Calculated properties

compound & system & method & remark & log10 of the elementary-step rate constant in s⁻¹ from the adsorbed state at T = 25 °C & log10 of the elementary-step rate constant in s⁻¹ from the adsorbed state at T = 250 °C & log10 of the elementary-step rate constant in s⁻¹ from the adsorbed state at T = 600 °C \\
\hline
single-silanol-terminated (101) surface of α-cristobalite SiO$_2$ with a hydroxyl density of 4.9 nm⁻² & etch step (*NH)(*O)2SiF + HF(g) + H2O(g) → (*NH)(*O)SiF2 + *OH + H2O(g) (HF breaking the Si-O back bond, with H2O as the proton's relay; NH in place of one of the site's O neighbours), 1.63 nm² cell & transition-state theory on rev-vdW-DF2//r2SCAN+rVV10 & r2SCAN+rVV10 missed its lab check on barriers; the products lie above the transition state & -10.5 & -1.1 & 3.9 \\